Simulation summary

formula & space group & functional & result \\
\hline
HfMo2Nb & P4/mmm & DFT-r2SCAN & elastic constant C11 285 GPa; elastic constant C12 157 GPa; elastic constant C13 136 GPa; elastic constant C33 281 GPa; elastic constant C44 26.0 GPa; elastic constant C66 28.7 GPa \\
diarsenic triselenide & C2/m & r2SCAN+rVV10 & elastic constant C46 3.4 GPa \\